At the DFT (PBEsol) level, SnSi3 [P-3m1] (-1% biaxial strain in the (10-10) plane) shows an energy relative to the unstrained cell of 2.184 meV/atom and a mean in-plane stress, positive in tension of -1.562 GPa.
At the DFT (r2SCAN) level, ZnSc [Pm-3m] (on the lattice of ZnEr) shows a density of states within about 0.2 eV of the Fermi level of 0.819 states/eV per atom and a mean Fermi velocity of 4.224 10⁵ m/s.